Simulation summary

* C2H4Cl2 in Pnma: HSE06 calculated band gap 6.87 eV
* Tl2ZnSnSe4 (thallium zinc tin selenide) in I-42m: HSE06 calculated band gap 0.96 eV
* HfMnSr$_{2}$S$_{5}$ in Cmc2$_{1}$, No. 36: HSE06 calculated band gap 1.94 eV
* CaLaPd6 in P-6m2: r2SCAN calculated band gap 0.00 eV